[DFT (r2SCAN)] Fe3RhO6 (Pna2_1): magnetic moment = 0.0 μB per atom
[r²SCAN+rVV10] Ag6V2O7 (R-3): magnetic moment = 0.0 μB per atom